Formula & Symmetry & Case & Functional & Remark & Result \\
\hline
AsP5 & Cm, no. 8 & - & PET-MAD-S 1.6+D3(BJ) (machine-learned potential) & - & shear modulus (Hill average) 19.40 GPa; Young's modulus (Hill average) 45.98 GPa; Poisson's ratio (Hill average) 0.185 \\
Rh4CoAl5 intermetallic & P4/mmm, no. 123 & (110) facet, thickness t = 8.3 Å & r2SCAN+rVV10 & - & calculated band gap 0.0 eV \\
SrMgAu2Ga2 & P-3m1 & In substituting for Mg, 1 in 9 & DFT (LDA) & doubtful: it includes the strain energy of another functional's geometry & substitution energy 0.9 eV \\
zirconium tin selenide Zr4SnSe10 & - & neutral selenium vacancy (site 4 of 5) in a sheet, 30 atoms per supercell & HSE12 & - & calculated widest gap near the Fermi level 1.468 eV; calculated gap between filled and empty levels 1.468 eV \\